Computed values

* Sn3S2Se4 [P-3m1]: DFT-HSE06 calculated widest gap near the Fermi level 1.248 eV, calculated gap between filled and empty levels 1.248 eV
* YRh$_2$Ga$_2$, thin (100)-oriented layer, ~8 Å thick, indexed on the ordered crystal's axes, outermost Ga replaced by Ge: DFT-HSE06 density of states within about 0.2 eV of the Fermi level 0.487 states/eV per atom
* Y$_4$RhNi(001) surface [C2/c], film thickness 7.6 Å: DFT-HSE06 calculated band gap 0.00 eV
* Rh$_2$Ni$_3$(001) surface [Immm], film thickness 6.4 Å: WC (remark: doubtful: it includes the strain energy of another functional's geometry) surface energy 2.71 J/m²
* Pb$_7$SnS$_6$Se$_2$ [P$\bar{1}$], neutral O interstitial (O$_\text{i}$), supercell of 32 atoms: DFT-HSE06 largest shift of a host atom 0.504 Å
* Mn$_2$GaGe(110) surface [I4mm], film thickness 5.7 Å: DFT-r2SCAN magnetic moment 1.92 μB per atom
* CaTl$_3$(311) surface [Pm$\bar{3}$m], film thickness 4.3 Å: PET-OMat-S (machine-learned potential) surface energy 0.48 J/m²
* ordered Nb$_2$In$_{0.5}$Ga$_{0.5}$B [P$\bar{6}$m2], Ge atom occupying an In lattice site (Ge$_\text{In}$), substituted fraction x = 1/4: r²SCAN+rVV10 substitution energy -0.11 eV